First-principles data

Within LDA + Kubo-Greenwood on PBEsol geometries, randomly distributed substitutional Si on Al sites in Al₂Cu (I4/mcm) (mean over directions with stationary atoms, defect-to-lattice-site ratio 2.9:100, or 4% of the aluminum positions) (remark: may be somewhat high, as the method gives the perfect crystal a resistivity too) is found to have a residual resistivity of 4.2 μΩ cm and a residual resistivity per defect concentration of 1.5 μΩ cm per % of sites.